Calculated properties

isolated system of one neutral aluminum atom and one neutral xenon atom, lowest state found, E(AB) − E(A) − E(B) by scalar-relativistic r2SCAN (remark: not checked against measurements) => interaction energy at a separation of 2 Å 4.743 eV, interaction energy at a separation of 2.2 Å 2.429 eV, interaction energy at a separation of 2.4 Å 1.238 eV, interaction energy at a separation of 2.6 Å 0.616 eV, interaction energy at a separation of 2.8 Å 0.290 eV, interaction energy at a separation of 3 Å 0.120 eV
isolated system of one neutral nickel atom and one neutral zirconium atom, lowest state found, E(AB) − E(A) − E(B) by scalar-relativistic r2SCAN (remark: not checked against measurements) => interaction energy at a separation of 0.6 Å 994.6 eV, interaction energy at a separation of 0.7 Å 537.8 eV, interaction energy at a separation of 0.8 Å 298.8 eV
isolated system of one neutral lanthanum atom and one neutral tantalum atom, lowest state found, E(AB) − E(A) − E(B) by scalar-relativistic CCSD(T) (remark: not checked against measurements; lacks spin-orbit coupling, which matters here) => interaction energy at a separation of 1.8 Å 5.753 eV, interaction energy at a separation of 2 Å -0.013 eV, interaction energy at a separation of 2.2 Å -2.235 eV
isolated system of one neutral potassium atom and one neutral lanthanum atom, lowest state found, E(AB) − E(A) − E(B) by scalar-relativistic Hartree-Fock (remark: not checked against measurements) => interaction energy at a separation of 0.25 Å 10909.7 eV, interaction energy at a separation of 0.3 Å 7034.7 eV, interaction energy at a separation of 0.35 Å 4749.5 eV, interaction energy at a separation of 0.4 Å 3349.4 eV, interaction energy at a separation of 0.45 Å 2446.8 eV, interaction energy at a separation of 0.5 Å 1824.6 eV
isolated system of one neutral chromium atom and one neutral bismuth atom, lowest state found, E(AB) − E(A) − E(B) by scalar-relativistic Hartree-Fock (remark: not checked against measurements) => interaction energy at a separation of 0.3 Å 11008.2 eV, interaction energy at a separation of 0.35 Å 7299.5 eV, interaction energy at a separation of 0.4 Å 4991.1 eV, interaction energy at a separation of 0.45 Å 3539.3 eV, interaction energy at a separation of 0.5 Å 2579.2 eV, interaction energy at a separation of 0.6 Å 1416.3 eV
isolated system of one neutral iron atom and one neutral hafnium atom, lowest state found, E(AB) − E(A) − E(B) by scalar-relativistic r2SCAN (remark: not checked against measurements) => interaction energy at a separation of 0.7 Å 661.7 eV, interaction energy at a separation of 0.8 Å 363.5 eV, interaction energy at a separation of 0.9 Å 204.5 eV
isolated system of one neutral carbon atom and one neutral aluminum atom, lowest state found, E(AB) − E(A) − E(B) by scalar-relativistic r2SCAN (remark: not checked against measurements) => interaction energy at a separation of 0.7 Å 81.31 eV, interaction energy at a separation of 0.8 Å 52.58 eV, interaction energy at a separation of 0.9 Å 34.99 eV, interaction energy at a separation of 1 Å 23.11 eV, interaction energy at a separation of 1.1 Å 14.69 eV, interaction energy at a separation of 1.2 Å 8.820 eV
isolated system of one neutral strontium atom and one neutral mercury atom, lowest state found, E(AB) − E(A) − E(B) by scalar-relativistic CCSD(T) (remark: not checked against measurements) => interaction energy at a separation of 0.45 Å 5003.8 eV, interaction energy at a separation of 0.5 Å 3557.4 eV, interaction energy at a separation of 0.6 Å 1931.5 eV, interaction energy at a separation of 0.7 Å 1133.3 eV, interaction energy at a separation of 0.8 Å 687.5 eV, interaction energy at a separation of 0.9 Å 422.9 eV
an isolated pair of neutral Ar and K atoms, lowest electronic state found, relative to the separate atoms by scalar-relativistic ωB97M-V (remark: not checked against measurements) => interaction energy at a separation of 1 Å 96.30 eV, interaction energy at a separation of 1.1 Å 67.56 eV, interaction energy at a separation of 1.2 Å 49.77 eV, interaction energy at a separation of 1.3 Å 37.74 eV, interaction energy at a separation of 1.4 Å 27.87 eV, interaction energy at a separation of 1.5 Å 20.52 eV
isolated system of one neutral nickel atom and one neutral niobium atom, lowest state found, E(AB) − E(A) − E(B) by scalar-relativistic CCSD(T) (remark: not checked against measurements; less sure, as one determinant describes the pair poorly) => interaction energy at a separation of 0.8 Å 301.0 eV, interaction energy at a separation of 0.9 Å 175.1 eV, interaction energy at a separation of 1 Å 104.6 eV, interaction energy at a separation of 2 Å -2.058 eV
isolated system of one neutral titanium atom and one neutral rubidium atom, lowest state found, E(AB) − E(A) − E(B) by scalar-relativistic LDA (remark: not checked against measurements) => interaction energy at a separation of 2 Å 1.486 eV, interaction energy at a separation of 2.2 Å 0.254 eV, interaction energy at a separation of 2.4 Å -0.321 eV, interaction energy at a separation of 2.6 Å -0.668 eV, interaction energy at a separation of 2.8 Å -0.893 eV
isolated system of one neutral beryllium atom and one neutral silver atom, lowest state found, E(AB) − E(A) − E(B) by scalar-relativistic CCSD(T) (remark: not checked against measurements) => interaction energy at a separation of 0.125 Å 8637.6 eV, interaction energy at a separation of 0.15 Å 6267.7 eV, interaction energy at a separation of 0.2 Å 3709.4 eV, interaction energy at a separation of 0.25 Å 2386.7 eV, interaction energy at a separation of 0.3 Å 1581.5 eV, interaction energy at a separation of 0.35 Å 1077.6 eV